orthorhombic Si₂ON₂ (space group Cmc2₁), Ag interstitial
functional: r2SCAN
remark: this charge state isn't settled
QTAIM charge of the Ag atom with the defect in the -3 charge state: -0.29 e